Calculated properties

compound  space group  case  functional  remark  result
Ti7C3N4  R3m  -  vdW-DF-C09  -  density of states within about 0.4 eV of the Fermi level 0.318 states/eV per atom
W2Ta2Se3Te5  P3m1  -  DFT (LDA)  doubtful  density of states within about 0.4 eV of the Fermi level 0.439 states/eV per atom
TaNb2N3  Pmn21  -  DFT-PBE  -  density of states within about 0.4 eV of the Fermi level 0.104 states/eV per atom
TaSeS  P-6m2  -  DFT-r2SCAN  doubtful  density of states within about 0.4 eV of the Fermi level 0.602 states/eV per atom
Co2NiPt2CuAl6  Pmm2  -  DFT (LDA)  -  density of states within about 0.4 eV of the Fermi level 0.377 states/eV per atom
Mo2V2S7Te  P3m1  -  DFT (LDA)  -  density of states within about 0.4 eV of the Fermi level 0.441 states/eV per atom; spin polarisation near the Fermi level -7.89 %; largest spin moment on one atom 0.417 μB
Hf4CN2  Cmme  -  DFT-PBE  -  density of states within about 0.4 eV of the Fermi level 0.475 states/eV per atom
Ge3Si5C5Sn3  P3m1  +2% uniaxial strain along [1-100]  vdW-DF  -  density of states within about 0.4 eV of the Fermi level 0.137 states/eV per atom
Ba3RhNbO7  I4mm  -  DFT (LDA)  doubtful  density of states within about 0.4 eV of the Fermi level 0.227 states/eV per atom
Ti2AlN3  P63mc  -  optB88-vdW  -  density of states within about 0.4 eV of the Fermi level 0.425 states/eV per atom
Mo3ReS8  Imm2  +1.5% uniaxial strain along [100]  rev-vdW-DF2  doubtful  density of states within about 0.4 eV of the Fermi level 0.262 states/eV per atom
WSiC2  Cm  +0.5% uniaxial strain along [100]  DFT-PBEsol  doubtful: the average over energy may be far from the value at the Fermi level itself, and can even change the other way  density of states within about 0.4 eV of the Fermi level 0.342 states/eV per atom
Ge6Si5C  P3m1  -2.4% biaxial strain in the (11-20) plane  GFN1-xTB (tight binding)  -  density of states within about 0.4 eV of the Fermi level 0.155 states/eV per atom
SnGe2  P3m1  -  DFT-r2SCAN  -  density of states within about 0.4 eV of the Fermi level 0.081 states/eV per atom
LiAuSb  P4222  -  DFT-r2SCAN  -  density of states within about 0.4 eV of the Fermi level 0.389 states/eV per atom; energy relative to the F-43m order 95.53 meV/atom
Mn2HgSn  Pmmm  -  DFT (LDA)  -  density of states within about 0.4 eV of the Fermi level 0.667 states/eV per atom; largest spin moment on one atom 3.804 μB
ZrTaWC3  P3m1  -  DFT-PBEsol  -  density of states within about 0.4 eV of the Fermi level 0.327 states/eV per atom
VCo2NiSi2  P21/m  -0.5% uniaxial strain along [001]  DFT-PBEsol  -  density of states within about 0.4 eV of the Fermi level 0.872 states/eV per atom; energy relative to the unstrained cell 0.225 meV/atom; uniaxial stress, positive in tension -1.193 GPa
LuLaIr6B4  P6/mmm  +3% uniaxial strain along [0001]  SCAN  -  density of states within about 0.4 eV of the Fermi level 0.351 states/eV per atom
ZrWN2  P-6  -1.5% biaxial strain in the (10-10) plane  DFT-PBEsol  -  density of states within about 0.4 eV of the Fermi level 0.159 states/eV per atom
Nb3Al3C5  P63/mmc  on the lattice of Hf3Al3C5  DFT-PBEsol  -  density of states within about 0.4 eV of the Fermi level 0.328 states/eV per atom
W3ReSe8  P-6m2  at 4.5 GPa  GFN1-xTB (tight binding)  -  density of states within about 0.4 eV of the Fermi level 0.280 states/eV per atom
Hf3ZrNb2N6  P-3m1  -  DFT-r2SCAN  -  density of states within about 0.4 eV of the Fermi level 0.325 states/eV per atom
rubidium-intercalated graphite (RbC8)  -  -  DFT (LDA)  doubtful  density of states within about 0.4 eV of the Fermi level 0.189 states/eV per atom